Calculated properties

| Crystal | System | Theory | Remark | Result |
|---|---|---|---|---|
| α-quartz SiO₂(10-10) with 7.6 vicinal silanols per nm² | reaction O-H* + AlMe3 → O-AlMe2* + CH4 (first ligand exchange), surface supercell of 1.31 nm² | transition-state theory on ωB97M-V//r2SCAN+rVV10 with a CCSD(T) cluster correction | r2SCAN+rVV10 missed its lab check on barriers | log10 of the rate constant in s⁻¹ from the adsorbed state at 400 °C 8.3 |
| β-Si₃N₄(0001) terminated with 6.0 NH₂ and 6.0 NH groups per nm² | reaction N-H* + PO(OMe)3 → N-PO(OMe)2* + MeOH (first ligand exchange), simulation cell of area 1.50 nm² | transition-state theory on r2SCAN+rVV10 | this method missed its lab check on barriers | log10 of the rate constant (s⁻¹) for reaction from the adsorbed state at 100 °C -9.3; log10 of the rate constant (s⁻¹) for reaction from the adsorbed state at 200 °C -4.8; log10 of the rate constant (s⁻¹) for reaction from the adsorbed state at 300 °C -1.9; log10 of the rate constant (s⁻¹) for reaction from the adsorbed state at 400 °C 0.2 |
| Si(100)-(2×1), with one H on each dimer atom | etch step (*Si)2(*SiH)CF + HF(g) → (*Si)2CHF + *SiHF (HF breaking the C-Si dimer bond; C in place of the reacting Si atom), 1.18 nm² cell | transition-state theory on HSE06-D3(BJ)//r2SCAN+rVV10 with a ωB97M-V cluster correction | r2SCAN+rVV10 missed its lab check on barriers | log10 of the rate constant in s⁻¹ for reaction from the adsorbed state at 25 °C -19.5; log10 of the rate constant in s⁻¹ for reaction from the adsorbed state at 250 °C -5.6; log10 of the rate constant in s⁻¹ for reaction from the adsorbed state at 600 °C 1.8 |
| H-Ge(100) surface (2×1, 1 H on each dimer atom) | etch step (*Ge)GeF3 → *GeF + GeF2(g) (GeF2 leaving; once the site has reacted with 2 HF), in-plane cell area of 1.28 nm² | transition-state theory on r2SCAN+rVV10 | this method missed its lab check on barriers; the products lie above the transition state | log10 rate constant for passage through the transition state (s⁻¹, T = 25 °C) -3.8; log10 rate constant for passage through the transition state (s⁻¹, T = 250 °C) 3.7; log10 rate constant for passage through the transition state (s⁻¹, T = 600 °C) 7.6 |
| hydroxylated α-Al₂O₃(1-102) slab with a terminal OH density of 4.1 nm⁻² and a bridging OH density of 4.1 nm⁻² | etch step *Al + *OH + HF(g) + HF(g) → *Al-F + HF(g) + H2O(g) (HF turning OH into H2O, with a second HF as the proton's relay), in-plane cell area of 1.22 nm² | transition-state theory on r2SCAN+rVV10 | not checked against measurements; a higher saddle may lie on the way; a lower path may exist; the products lie above the transition state; the saddle covers only a later part of the step | log10 rate constant for passage from the start of the path through the transition state (s⁻¹, T = 25 °C) 2.2; log10 rate constant for passage from the start of the path through the transition state (s⁻¹, T = 250 °C) 6.9; log10 rate constant for passage from the start of the path through the transition state (s⁻¹, T = 600 °C) 9.5 |
| otherwise passivated Si(110):H surface | reaction I* + H* → HI(g) (recombinative desorption) at two bonded surface atoms (Si-I and Ge-H), simulation cell of area 1.25 nm² | transition-state theory on rev-vdW-DF2//r2SCAN+rVV10 | r2SCAN+rVV10 missed its lab check on barriers; the products lie above the transition state; the saddle may be that of another motion | log_10 of the elementary rate constant k in s⁻¹ for passage over the barrier at T = 400 °C -2.8; log_10 of the elementary rate constant k in s⁻¹ for passage over the barrier at T = 600 °C 0.9; log_10 of the elementary rate constant k in s⁻¹ for passage over the barrier at T = 800 °C 3.3; log_10 of the elementary rate constant k in s⁻¹ for passage over the barrier at T = 1000 °C 4.8 |